Pd2Sr3O6 (C2/c), at a temperature of 300 K | DFT (r2SCAN) | frequency below which heat is carried in 100 nm grains (50%) 73 cm-1 | frequency below which heat is carried in 100 nm grains (90%) 185 cm-1
CuPr2BaO5 (P4/mbm), at a temperature of 300 K | DFT (r2SCAN) | frequency below which heat is carried in 100 nm grains (50%) 91 cm-1 | frequency below which heat is carried in 100 nm grains (90%) 313 cm-1
K2Co(H2P2O7)2·2H2O (P-1), at a temperature of 300 K | r2SCAN+U | frequency below which heat is carried in 100 nm grains (50%) 47 cm-1 | frequency below which heat is carried in 100 nm grains (90%) 242 cm-1
BaZn2P2 (I4/mmm), at 300 K | DFT (r2SCAN) | frequency below which heat is carried in 100 nm grains (50%) 69 cm-1 | frequency below which heat is carried in 100 nm grains (90%) 205 cm-1
CuBSeS (Cc), at a temperature of 600 K | DFT (r2SCAN) | frequency below which heat is carried in 100 nm grains (50%) 61 cm-1 | frequency below which heat is carried in 100 nm grains (90%) 214 cm-1
ordered Mg0.5Hg0.5SiP2 (I-4), at a temperature of 300 K | DFT (r2SCAN) | frequency below which heat is carried in 100 nm grains (50%) 117 cm-1 | frequency below which heat is carried in 100 nm grains (90%) 247 cm-1
Rb3AsSe4 (Pnma), at a temperature of 300 K | r2SCAN+rVV10 | frequency below which heat is carried in 100 nm grains (50%) 21 cm-1 | frequency below which heat is carried in 100 nm grains (90%) 66 cm-1
SnPtS4 (P2/m), at a temperature of 600 K | r2SCAN+rVV10 | frequency below which heat is carried in 100 nm grains (50%) 84 cm-1 | frequency below which heat is carried in 100 nm grains (90%) 137 cm-1
Sr2SiSe4 (Ama2), at a temperature of 300 K | r2SCAN+rVV10 | frequency below which heat is carried in 100 nm grains (50%) 44 cm-1 | frequency below which heat is carried in 100 nm grains (90%) 160 cm-1
wurtzite beryllium sulfide (P63mc), at a temperature of 300 K | DFT (r2SCAN) | frequency below which heat is carried in 100 nm grains (50%) 206 cm-1 | frequency below which heat is carried in 100 nm grains (90%) 286 cm-1
6H-perovskite ZnBa3Sb2O9, at a temperature of 600 K | DFT (r2SCAN) | frequency below which heat is carried in 100 nm grains (50%) 81 cm-1 | frequency below which heat is carried in 100 nm grains (90%) 429 cm-1
ScIn2VO6 (R3), at 300 K | r2SCAN+U | frequency below which heat is carried in 100 nm grains (50%) 88 cm-1 | frequency below which heat is carried in 100 nm grains (90%) 234 cm-1
α-cobalt pyrophosphate, at a temperature of 600 K | r2SCAN+U | frequency below which heat is carried in 100 nm grains (50%) 68 cm-1 | frequency below which heat is carried in 100 nm grains (90%) 284 cm-1
B2SeS2 (I41md), at 600 K | DFT (r2SCAN) | frequency below which heat is carried in 100 nm grains (50%) 113 cm-1 | frequency below which heat is carried in 100 nm grains (90%) 294 cm-1
BaGa2GeSe6 (BGGSe) (P1), at a temperature of 300 K | r2SCAN+rVV10 | frequency below which heat is carried in 100 nm grains (50%) 32 cm-1 | frequency below which heat is carried in 100 nm grains (90%) 113 cm-1
NbOI3 (niobium oxytriiodide) (C2), at a temperature of 300 K | r2SCAN+rVV10 | frequency below which heat is carried in 100 nm grains (50%) 85 cm-1 | frequency below which heat is carried in 100 nm grains (90%) 710 cm-1